Computed values

Si$_2$H$_6$ on Ru/Si-terminated RuSi(110) (CsCl type) with 13.4 O/nm² precoverage, A = 0.97 nm²
functional: rev-vdW-DF2
remark: the surface itself rearranges; it may split as it lands; the layer has a lower arrangement that the search missed; may include a further rebuilding of the surface
longest intra-adsorbate Si-H bond length: 1.50 Å
silicon–silicon bond length in the adsorbate: 2.35 Å

Si$_2$H$_6$ adsorbed on the Si-terminated (10-12) face of NbSi$_2$ after preadsorption of 7.8 CH$_3$ species per nm², A = 1.53 nm²
functional: rev-vdW-DF2
remark: the surface itself rearranges; an adsorbed state may be short-lived; it may split as it lands; may include a further rebuilding of the surface
longest intra-adsorbate Si-H bond length: 1.50 Å
silicon–silicon bond length in the adsorbate: 2.35 Å